First-principles data

[PET-MAD-S 1.6 (machine-learned potential)] Al3As4Ga2P (Imm2, No. 44): softest optical mode frequency at q = 0 (negative if unstable) = 64.47 cm⁻¹
[DFT-PBEsol] AgSe2Y (P-3m1, No. 164): softest optical mode frequency at q = 0 (negative if unstable) = 51.46 cm⁻¹
[PET-OMat-S (machine-learned potential)] Co4GaSe8 (F-43m, No. 216): softest optical mode frequency at q = 0 (negative if unstable) = 94.03 cm⁻¹
[PET-MAD-S 1.6 (machine-learned potential)] AlN3Sc2 (P21/m, No. 11): softest optical mode frequency at q = 0 (negative if unstable) = 182.6 cm⁻¹
[MACE-MPA-0 (machine-learned potential)] CaNb2O6Sr (I-42m, No. 121): softest optical mode frequency at q = 0 (negative if unstable) = -107.7 cm⁻¹
[SevenNet-0 (machine-learned potential)] Cd2Hg3S2Te3 (R3m, No. 160): softest optical mode frequency at q = 0 (negative if unstable) = 14.62 cm⁻¹
[SevenNet-l3i5+D3(BJ) (machine-learned potential)] Al2CO (I-42d, No. 122): softest optical mode frequency at q = 0 (negative if unstable) = 255.0 cm⁻¹
[DFT-PBEsol] Ag4Ga5Zn2 (C2/m, No. 12): softest optical mode frequency at q = 0 (negative if unstable) = 32.57 cm⁻¹
[DFT-PBEsol] CGe8Sn (R3m, No. 160): softest optical mode frequency at q = 0 (negative if unstable) = 38.73 cm⁻¹
[PET-OMAD-S (machine-learned potential)] C4Zr5 (R-3m, No. 166): softest optical mode frequency at q = 0 (negative if unstable) = 69.37 cm⁻¹
[DFT-PBEsol] Mo5Nb4Ta (P4/mmm, No. 123): softest optical mode frequency at q = 0 (negative if unstable) = 49.58 cm⁻¹
[DFT-PBEsol] MnCo4Pd (P2/m): softest optical mode frequency at q = 0 (negative if unstable) = 94.42 cm⁻¹